Simulation summary

* Hg5STe4 [Imm2, #44], under biaxial strain of +2% in the (010) plane: Stillinger-Weber (force field) energy relative to the unstrained cell 4.777 meV/atom, mean in-plane stress, positive in tension 1.209 GPa
* AuO2Sb [R-3m, #166], (0001) biaxial strain, ε_∥ = -3%, ε_⊥ = 0: MS1 energy relative to the unstrained cell 21.93 meV/atom, mean in-plane stress, positive in tension -6.794 GPa
* Ag3Cu2Pd2 [Cm, #8], under biaxial strain of +1% in the (010) plane: EAM (force field) energy relative to the unstrained cell 0.744 meV/atom, mean in-plane stress, positive in tension 0.753 GPa
* CS2 [Cmce, #64], under biaxial strain of +3% in the (010) plane: rVV10 energy relative to the unstrained cell 1.278 meV/atom, mean in-plane stress, positive in tension 0.286 GPa
* Cs2NaZnF6 [Fm-3m], -1% biaxial strain in the (111) plane: PET-OMAD-S (machine-learned potential) energy relative to the unstrained cell 0.795 meV/atom, mean in-plane stress, positive in tension -0.789 GPa
* cinnabar (HgS), (11-20) biaxial strain, ε_∥ = +1.5%, ε_⊥ = 0: rev-vdW-DF2 energy relative to the unstrained cell 1.686 meV/atom, mean in-plane stress, positive in tension 0.708 GPa
* Ag3Al2Co2 [C2/m, #12], under biaxial strain of -0.8% in the (001) plane: EAM (force field) (remark: doubtful: it relaxed to a cell whose proportions differ from the given one's by over 8%) energy relative to the unstrained cell 0.950 meV/atom, mean in-plane stress, positive in tension -1.269 GPa
* InN8ScY6 [P2/m, #10], ε_[100] = -0.8%, uniaxial: PET-OMat-S (machine-learned potential) energy relative to the unstrained cell 0.734 meV/atom, uniaxial stress, positive in tension -2.100 GPa
* AuHf3N [Pm-3m, #221], (110) biaxial strain, ε_∥ = +2%, ε_⊥ = 0: PET-OMat-S (machine-learned potential) energy relative to the unstrained cell 15.57 meV/atom, mean in-plane stress, positive in tension 6.996 GPa
* Ag5AlPd3 [Imm2, #44], under biaxial strain of -1.2% in the (010) plane: CHGNet 0.3.0 (machine-learned potential) energy relative to the unstrained cell 1.841 meV/atom, mean in-plane stress, positive in tension -1.430 GPa
* Zr5Ru4In [P4/mmm], +2.4% uniaxial strain along [100], other dimensions held: HSE06 energy relative to the unstrained cell 10.49 meV/atom, uniaxial stress, positive in tension 7.500 GPa
* Ba3Zn2Sn4 [C2/m], +2% biaxial strain in the (001) plane: SevenNet-l3i5 (machine-learned potential) energy relative to the unstrained cell 4.491 meV/atom, mean in-plane stress, positive in tension 1.041 GPa
* GeHfO8Si2 [P3, #143], under biaxial strain of +1.6% in the (0001) plane: r²SCAN energy relative to the unstrained cell 0.685 meV/atom, mean in-plane stress, positive in tension 0.639 GPa
* Ba2MgO6Se [Fm-3m, #225], (001) biaxial strain, ε_∥ = +2.4%, ε_⊥ = 0: LDA energy relative to the unstrained cell 12.38 meV/atom, mean in-plane stress, positive in tension 6.599 GPa
* CaCs2S4Zn2 [C2/m, #12], ε_[010] = +1%, uniaxial: SevenNet-l3i5 (machine-learned potential) energy relative to the unstrained cell 0.391 meV/atom, uniaxial stress, positive in tension 0.448 GPa
* antiperovskite Ba3OSn, (001) biaxial strain, ε_∥ = +3%, ε_⊥ = 0: BLYP energy relative to the unstrained cell 13.51 meV/atom, mean in-plane stress, positive in tension 2.022 GPa